Calculated properties

gaseous PtF3 (name: platinum trifluoride) was studied in G0W0@ωB97X-D3(BJ)//ωB97X-D3(BJ) (remark: not checked against measurements), where its binding energy of occupied level 7 (counted from the highest, with levels of like energy grouped) equals 14.5 eV, its binding energy of occupied level 8 (counted from the highest, with levels of like energy grouped) equals 14.6 eV, its binding energy of occupied level 9 (counted from the highest, with levels of like energy grouped) equals 15.5 eV, its binding energy of occupied level 10 (counted from the highest, with levels of like energy grouped) equals 15.7 eV, its binding energy of occupied level 11 (counted from the highest, with levels of like energy grouped) equals 15.8 eV and its binding energy of occupied level 12 (counted from the highest, with levels of like energy grouped) equals 16.7 eV.
Within G0W0@ωB97X-D3(BJ)//ωB97X-D3(BJ), gaseous Zn(OiPr) (name: isopropoxozinc) (remark: not checked against measurements) is found to have a binding energy of occupied level 7 (counted from the highest, with levels of like energy grouped) of 13.8 eV, a binding energy of occupied level 8 (counted from the highest, with levels of like energy grouped) of 14.6 eV, a binding energy of occupied level 9 (counted from the highest, with levels of like energy grouped) of 15.0 eV, a binding energy of occupied level 10 (counted from the highest, with levels of like energy grouped) of 15.8 eV, a binding energy of occupied level 11 (counted from the highest, with levels of like energy grouped) of 17.2 eV and a binding energy of occupied level 12 (counted from the highest, with levels of like energy grouped) of 17.3 eV.
Within G0W0@ωB97X-D3(BJ)//ωB97X-D3(BJ), gaseous Se(OMe) (name: methoxoselenium) (remark: not checked against measurements) is found to have a binding energy of occupied level 7 (counted from the highest, with levels of like energy grouped) of 15.7 eV, a binding energy of occupied level 8 (counted from the highest, with levels of like energy grouped) of 16.2 eV, a binding energy of occupied level 9 (counted from the highest, with levels of like energy grouped) of 16.3 eV, a binding energy of occupied level 10 (counted from the highest, with levels of like energy grouped) of 20.5 eV, a binding energy of occupied level 11 (counted from the highest, with levels of like energy grouped) of 21.3 eV and a binding energy of occupied level 12 (counted from the highest, with levels of like energy grouped) of 23.3 eV.
gaseous GeH(OMe)3 (name: trimethoxygermane) was studied in G0W0@ωB97X-D3(BJ)//ωB97X-D3(BJ), where its binding energy of occupied level 7 (counted from the highest, with levels of like energy grouped) equals 15.2 eV, its binding energy of occupied level 8 (counted from the highest, with levels of like energy grouped) equals 15.4 eV, its binding energy of occupied level 9 (counted from the highest, with levels of like energy grouped) equals 15.7 eV, its binding energy of occupied level 10 (counted from the highest, with levels of like energy grouped) equals 16.1 eV, its binding energy of occupied level 11 (counted from the highest, with levels of like energy grouped) equals 16.3 eV and its binding energy of occupied level 12 (counted from the highest, with levels of like energy grouped) equals 18.6 eV.
Within G0W0@ωB97X-D3(BJ)//ωB97X-D3(BJ), gaseous YCl3(thf) (name: trichloro(tetrahydrofuran)yttrium) (remark: not checked against measurements) is found to have a binding energy of occupied level 7 (counted from the highest, with levels of like energy grouped) of 13.7 eV, a binding energy of occupied level 8 (counted from the highest, with levels of like energy grouped) of 14.1 eV, a binding energy of occupied level 9 (counted from the highest, with levels of like energy grouped) of 14.4 eV, a binding energy of occupied level 10 (counted from the highest, with levels of like energy grouped) of 15.7 eV, a binding energy of occupied level 11 (counted from the highest, with levels of like energy grouped) of 16.4 eV and a binding energy of occupied level 12 (counted from the highest, with levels of like energy grouped) of 16.6 eV.
Within G0W0@ωB97X-D3(BJ)//ωB97X-D3(BJ), gaseous TiF2(OH) (name: difluoro(hydroxo)titanium) (remark: not checked against measurements) is found to have a binding energy of occupied level 7 (counted from the highest, with levels of like energy grouped) of 31.0 eV and a binding energy of occupied level 8 (counted from the highest, with levels of like energy grouped) of 35.5 eV.
gaseous WMe5 (name: pentamethyltungsten) was studied in G0W0@ωB97X-D3(BJ)//ωB97X-D3(BJ) (remark: not checked against measurements), where its binding energy of occupied level 7 (counted from the highest, with levels of like energy grouped) equals 13.0 eV, its binding energy of occupied level 8 (counted from the highest, with levels of like energy grouped) equals 13.4 eV, its binding energy of occupied level 9 (counted from the highest, with levels of like energy grouped) equals 13.6 eV, its binding energy of occupied level 10 (counted from the highest, with levels of like energy grouped) equals 14.1 eV, its binding energy of occupied level 11 (counted from the highest, with levels of like energy grouped) equals 14.6 eV and its binding energy of occupied level 12 (counted from the highest, with levels of like energy grouped) equals 21.2 eV.
gaseous ZrO(OH)2 (name: dihydroxooxozirconium) was studied in G0W0@ωB97X-D3(BJ)//ωB97X-D3(BJ) (remark: not checked against measurements), where its binding energy of occupied level 7 (counted from the highest, with levels of like energy grouped) equals 25.5 eV, its binding energy of occupied level 8 (counted from the highest, with levels of like energy grouped) equals 30.0 eV and its binding energy of occupied level 9 (counted from the highest, with levels of like energy grouped) equals 37.7 eV.
gaseous HfF4(PMe3) (name: tetrafluoro(trimethylphosphine)hafnium) was studied in G0W0@ωB97X-D3(BJ)//ωB97X-D3(BJ) (remark: not checked against measurements), where its binding energy of occupied level 7 (counted from the highest, with levels of like energy grouped) equals 14.9 eV, its binding energy of occupied level 8 (counted from the highest, with levels of like energy grouped) equals 15.1 eV, its binding energy of occupied level 9 (counted from the highest, with levels of like energy grouped) equals 15.4 eV, its binding energy of occupied level 10 (counted from the highest, with levels of like energy grouped) equals 15.8 eV, its binding energy of occupied level 11 (counted from the highest, with levels of like energy grouped) equals 16.2 eV and its binding energy of occupied level 12 (counted from the highest, with levels of like energy grouped) equals 18.7 eV.
gaseous BiBr2 (name: bismuth dibromide) was studied in G0W0@ωB97X-D3(BJ)//ωB97X-D3(BJ) (remark: not checked against measurements), where its binding energy of occupied level 7 (counted from the highest, with levels of like energy grouped) equals 12.4 eV, its binding energy of occupied level 8 (counted from the highest, with levels of like energy grouped) equals 18.3 eV, its binding energy of occupied level 9 (counted from the highest, with levels of like energy grouped) equals 19.2 eV, its binding energy of occupied level 10 (counted from the highest, with levels of like energy grouped) equals 23.6 eV and its binding energy of occupied level 11 (counted from the highest, with levels of like energy grouped) equals 24.2 eV.
gaseous Cr(C2H4)(CO)4 (name: tetracarbonyl(ethylene)chromium) was studied in G0W0@ωB97X-D3(BJ)//ωB97X-D3(BJ) (remark: not checked against measurements), where its binding energy of occupied level 7 (counted from the highest, with levels of like energy grouped) equals 13.9 eV, its binding energy of occupied level 8 (counted from the highest, with levels of like energy grouped) equals 15.1 eV, its binding energy of occupied level 9 (counted from the highest, with levels of like energy grouped) equals 15.2 eV, its binding energy of occupied level 10 (counted from the highest, with levels of like energy grouped) equals 15.6 eV, its binding energy of occupied level 11 (counted from the highest, with levels of like energy grouped) equals 15.9 eV and its binding energy of occupied level 12 (counted from the highest, with levels of like energy grouped) equals 16.3 eV.